Simulation summary

## zinc-blende BP in F-43m, +0.75% uniaxial strain along [111]
GFN1-xTB (tight binding) results
energy relative to the unstrained structure: 0.749 meV per atom
applied uniaxial stress (σ > 0 for tension): 2.662 GPa

## SnSi3 in Fmm2, +1% biaxial strain in the (001) plane, other dimensions held
optB88-vdW results
energy relative to the unstrained structure: 2.296 meV per atom
average in-plane stress (tensile positive): 1.445 GPa

## zincblende gallium arsenide, +4.5% biaxial strain in the (001) plane
PBE results
energy relative to the unstrained structure: 27.78 meV per atom
average in-plane stress (tensile positive): 3.977 GPa

## wurtzite zinc sulfide in #186, -3% biaxial strain in the (11-20) plane
PET-OMat-S+D3(BJ) (machine-learned potential) results
energy relative to the unstrained structure: 14.50 meV per atom
average in-plane stress (tensile positive): -3.821 GPa

## cubic barium fluoride in #225, -3% biaxial strain in the (111) plane, other dimensions held
PBEsol results
energy relative to the unstrained structure: 18.09 meV per atom
average in-plane stress (tensile positive): -4.891 GPa

## MgZnO2 in R-3m, +1.5% biaxial strain in the (11-20) plane
rigid-ion Morse (force field) results
energy relative to the unstrained structure: 4.564 meV per atom
average in-plane stress (tensile positive): 5.137 GPa

## rocksalt hafnium nitride, +3% biaxial strain in the (001) plane
SevenNet-0 (machine-learned potential) results
energy relative to the unstrained structure: 30.58 meV per atom
average in-plane stress (tensile positive): 13.16 GPa

## zincblende beryllium telluride, +1.2% biaxial strain in the (110) plane
PET-MAD-S 1.6 (machine-learned potential) results
energy relative to the unstrained structure: 2.565 meV per atom
average in-plane stress (tensile positive): 1.480 GPa

## Al2AsSb in P-4m2, +2% biaxial strain in the (001) plane
PBEsol+SOC results
energy relative to the unstrained structure: 5.602 meV per atom
average in-plane stress (tensile positive): 1.713 GPa

## AlB₂N₃ in #119, +0.8% biaxial strain in the (001) plane
revPBE results
energy relative to the unstrained structure: 1.612 meV per atom
average in-plane stress (tensile positive): 4.551 GPa

## AlBAs₂ in #160, +1.6% biaxial strain in the (0001) plane, other dimensions held
PBEsol+D3(BJ) results
energy relative to the unstrained structure: 5.461 meV per atom
average in-plane stress (tensile positive): 3.147 GPa

## zincblende indium phosphide in #216, -1.5% uniaxial strain along [111]
LDA results
energy relative to the unstrained structure: 1.948 meV per atom
applied uniaxial stress (σ > 0 for tension): -1.652 GPa

## NaInO₂ (sodium indate) in #166, +3.6% biaxial strain in the (0001) plane
AM05 results
energy relative to the unstrained structure: 24.41 meV per atom
average in-plane stress (tensile positive): 8.422 GPa

## CaF2 in Fm-3m, +1.5% uniaxial strain along [001], other dimensions held
r2SCAN results
energy relative to the unstrained structure: 0.251 meV per atom
applied uniaxial stress (σ > 0 for tension): 2.539 GPa

## cubic ReO3 in Pm-3m, +2.4% biaxial strain in the (001) plane
PET-OMat-S (machine-learned potential) results
energy relative to the unstrained structure: 28.43 meV per atom
average in-plane stress (tensile positive): 13.16 GPa

## half-Heusler NiScSb, +1.5% biaxial strain in the (001) plane
PET-OMAD-S+D3(BJ) (machine-learned potential) results
energy relative to the unstrained structure: 5.753 meV per atom
average in-plane stress (tensile positive): 3.403 GPa

## α-LiAlO2 in R-3m, -0.8% biaxial strain in the (11-20) plane
rigid-ion Morse (force field) results
energy relative to the unstrained structure: 1.197 meV per atom
average in-plane stress (tensile positive): -3.059 GPa

## ZnSr₂N₂ in #139, +1.5% biaxial strain in the (001) plane
vdW-DF-C09 results
energy relative to the unstrained structure: 4.126 meV per atom
average in-plane stress (tensile positive): 2.408 GPa

## AlB2N2P in P3m1, +1.5% biaxial strain in the (0001) plane, other dimensions held
PBEsol results
energy relative to the unstrained structure: 6.068 meV per atom
average in-plane stress (tensile positive): 6.625 GPa

## rock-salt NbC in Fm-3m, +2% biaxial strain in the (001) plane
MACE-MPA-0 (machine-learned potential) results
energy relative to the unstrained structure: 19.52 meV per atom
average in-plane stress (tensile positive): 12.99 GPa

## NaNCO in #160, +1.2% biaxial strain in the (0001) plane
WC results
energy relative to the unstrained structure: 0.235 meV per atom
average in-plane stress (tensile positive): 0.428 GPa

## Zn₂MgO₃ in #139, -1.5% uniaxial strain along [001]
PET-OMat-S (machine-learned potential) results
energy relative to the unstrained structure: 1.085 meV per atom
applied uniaxial stress (σ > 0 for tension): -2.300 GPa

## α-germanium, +1.5% biaxial strain in the (001) plane, other dimensions held
MACE-MPA-0 (machine-learned potential) results
energy relative to the unstrained structure: 5.271 meV per atom
average in-plane stress (tensile positive): 2.311 GPa

## bcc barium, +2.4% uniaxial strain along [111], other dimensions held
PET-MAD-S 1.6 (machine-learned potential) results
energy relative to the unstrained structure: 2.058 meV per atom
applied uniaxial stress (σ > 0 for tension): 0.434 GPa

## rocksalt calcium selenide, -3% biaxial strain in the (001) plane
PET-MAD-S 1.6 (machine-learned potential) results
energy relative to the unstrained structure: 20.61 meV per atom
average in-plane stress (tensile positive): -4.523 GPa

## w-indium nitride, -1.6% biaxial strain in the (0001) plane
PBE results
energy relative to the unstrained structure: 6.238 meV per atom
average in-plane stress (tensile positive): -3.918 GPa

## 2H-silicon carbide, -0.5% biaxial strain in the (10-10) plane
r2SCAN+rVV10 results
energy relative to the unstrained structure: 1.029 meV per atom
average in-plane stress (tensile positive): -2.978 GPa

## Cu in Fm-3m, -1.6% biaxial strain in the (001) plane
MACE-MPA-0 (machine-learned potential) results
energy relative to the unstrained structure: 2.223 meV per atom
average in-plane stress (tensile positive): -1.977 GPa

## graphite (carbon) in #194, -1.5% uniaxial strain along [11-20]
rev-vdW-DF2 results
energy relative to the unstrained structure: 6.450 meV per atom
applied uniaxial stress (σ > 0 for tension): -15.69 GPa

## MgZnTe2 in P-4m2, -4.5% biaxial strain in the (001) plane
MACE-MPA-0+D3(BJ) (machine-learned potential) results
energy relative to the unstrained structure: 18.18 meV per atom
average in-plane stress (tensile positive): -2.200 GPa

## rocksalt titanium carbide in #225, -1.2% biaxial strain in the (001) plane
MEAM (force field) results
energy relative to the unstrained structure: 5.878 meV per atom
average in-plane stress (tensile positive): -7.456 GPa

## cubic zinc selenide, -1% biaxial strain in the (111) plane
RPBE results
energy relative to the unstrained structure: 1.554 meV per atom
average in-plane stress (tensile positive): -0.948 GPa